[PBE] Au5 Cu1 Sn6 [P-3m1], Pd incorporated on the Au sublattice (site 2 of 3), with 20% palladium: lattice constant a = 4.312 Å, lattice constant c = 16.69 Å, mean distance from the doped site to its 8 nearest neighbours = 2.803 Å, change in volume per atom = -2.550 %
[r2SCAN] Pb2 Se2 Sn1 Te1 [I4/mmm], (110) facet, 12.2-Å-thick slab: electron affinity = 3.42 eV
[HSE06] ordered In0.75Ga0.25Te0.5Se0.5 [P3m1]: computed widest gap near the Fermi level = 0.980 eV, computed gap between filled and empty levels = 0.980 eV
[r2SCAN] TaFe2 [P63/mmc]: density of states within about 0.4 eV of the Fermi level = 0.899 states/eV per atom, spin polarisation near the Fermi level = 18.78 %, largest spin moment on one atom = 2.422 μB
[PBE] Pb3 Se1 Te2 [P-3m1], neutral Pb vacancy defect (next to 3 Se and 3 Te), supercell size: 24 atoms: mean outward shift of the defect site's first shell of neighbours = 0.053 Å, largest shift of a host atom = 0.210 Å
[PBE] body-centered cubic Nb, (111) facet, 6.7-Å-thick slab: density of states within about 0.2 eV of the Fermi level = 1.027 states/eV per atom
[HSE06@PBE] Al2 Ga2 O8 Sn1 [C2/m]: computed widest gap near the Fermi level = 4.238 eV, computed gap between filled and empty levels = 4.238 eV
[PBE] C1 Si3 [Fmm2], (100) facet, 5.1-Å-thick slab: work function = 4.84 eV